When Sn2Ge3Se2TeS2 (Cm) is calculated with GGA-PBEsol (remark: doubtful: the cell and its end members may not have kept one structure), the excess enthalpy over a mechanical mixture of Cm Sn$_2$Ge$_3$Se$_2$Te$_3$ and Cm Sn$_2$Ge$_3$Se$_2$S$_3$ is 6.892 meV per atom.

We ran GGA-PBE on the (010) surface of WP2 (Cmc21) (16.8 Å film) and found that its E$_{vac}$ − E$_F$ is 4.9 eV.

When a Sr dopant on a K site (Sr$_\text{K}$) in KMgP (P4/nmm) (1-in-8 replacement) is calculated with GGA-PBEsol, the calculated maximum gap around the Fermi energy is 1.554 eV and the calculated energy gap between occupied and unoccupied states is 0.000 eV.

When the (11$\bar{2}$0) surface of layered LiTiO$_2$ (R$\bar{3}$m) (d$_{slab}$ = 8.6 Å) is calculated with r²SCAN, the surface formation energy is 1.7 J m-2.

When Si4Ge3C (P-43m) is calculated with GFN1-xTB (tight binding), the cell volume per atom is 19 Å3/atom.

When InGa$_2$Al$_2$P$_5$ (Imm2) is calculated with SevenNet-0+D3(BJ) (machine-learned potential), the Θ$_D$ (elastic) is 335.5 K.

When ZrTaB2 (R-3m) is calculated with GGA-PBE, the a-axis length is 3.343 angstrom, the c lattice constant is 16.49 angstrom, the mass density is 9.170 g/cm³, the average nearest-neighbor distance is 2.345 angstrom and the minimum interatomic distance is 2.319 angstrom.

When the (001) surface of PaC$_2$ (I4/mmm) (d$_{slab}$ = 9.1 Å) is calculated with r2SCAN+SOC, the N(E) within ~0.2 eV of E$_F$ is 0.744 states/eV per atom.

When a Te dopant on a Br site (Te$_\text{Br}$) in Na$_4$PBr (R$\bar{3}$m) (1-in-4 replacement) is calculated with DFT-LDA (remark: doubtful), the total spin magnetic moment of the cell is 0.001 μB and the maximum local spin moment is 0.000 μB.

We ran r²SCAN on the (001) surface of B20 FeSi (d$_{slab}$ = 6.6 Å) (remark: doubtful: it includes the strain energy of another functional's geometry) and found that its surface formation energy is 2.7 J m-2.

When the (111) surface of CeAl$_3$ (Pm$\bar{3}$m) (d$_{slab}$ = 9.9 Å) is calculated with GGA-PBEsol, the surface formation energy is 1.3 J m-2.

When the (100) surface of ZrTiSi$_2$ (P2$_1$/m) (d$_{slab}$ = 15.4 Å) is calculated with GGA-PBE, the E$_{vac}$ − E$_F$ is 3.6 eV.

When the (11$\bar{2}$0) surface of Pb$_4$S$_3$Se (R$\bar{3}$m) (d$_{slab}$ = 6.3 Å) is calculated with GGA-PBEsol, the surface formation energy is 0.6 J m-2.

We ran vdW-DF-cx on an O dopant on a N site (O$_\text{N}$) (site 1 of 3) in Ti$_4$AlN$_5$ (R$\bar{3}$m) (20% O substitution) and found that its N(E) within ~0.4 eV of E$_F$ is 0.339 states/eV per atom.

When the (010) surface of ZnGeN2 (P21/c) (12.7 Å film) is calculated with DFT-LDA, the conduction band minimum below the vacuum level is 4.6 eV.

When an Au dopant on a Pd site (Au$_\text{Pd}$) in LaPd$_2$As$_2$ (I4/mmm) (1-in-10 replacement) is calculated with r²SCAN, the a-axis length is 4.332 angstrom, the c lattice constant is 10.54 angstrom, the doped-site bond distance d$_{avg}$, averaged over the 4 nearest neighbours is 2.639 angstrom and the volumetric strain based on volume per atom is 1.105 %.

We ran DFT-LDA on FeNi$_2$GaN (P4/mmm) and found that its calculated band-gap energy is 0.0 eV.

We ran GGA-PBEsol on RuCoRh (P3m1) and found that its cell volume per atom is 13 Å3/atom.

We ran GGA-PBE on the (11$\bar{2}$0) surface of InGaZnO$_4$ (R3m) (d$_{slab}$ = 4.9 Å) (remark: doubtful: it includes the strain energy of another functional's geometry) and found that its surface formation energy is 1.1 J m-2.

We ran r²SCAN on SrAlSnH (P3m1) and found that its enthalpy of formation is -0.5 eV/atom.

Experiment gives undoped ZnO (P63mc) a band gap of 3.2 eV (300 K). We ran PBE+D3(BJ) on the neutral H interstitial (H$_\text{i}$) in body-centered tetragonal ZnO (32 atoms per supercell) and found that its calculated maximum gap around the Fermi energy is 0.694 eV and its calculated energy gap between occupied and unoccupied states is 0.000 eV.

When a Mn dopant on a Sc site (Mn$_\text{Sc}$) (site 1 of 2) in Sc$_2$InAlN$_4$ (P2/m) (at a (001) biaxial strain of -0.5% (ordered structure's axes), site fraction 1/8) is calculated with r²SCAN (remark: doubtful: it includes the strain energy of another functional's geometry), the energy of substitution is 3.7 eV.

We ran GGA-PBEsol on the (010) surface of CoNiB (Ima2) (d$_{slab}$ = 9.8 Å) and found that its E$_{vac}$ − E$_F$ is 4.4 eV.

We ran GGA-PBE on the (010) surface of Ni$_2$GeSi (Pmc2$_1$) (d$_{slab}$ = 11.3 Å) and found that its calculated band-gap energy is 0.0 eV.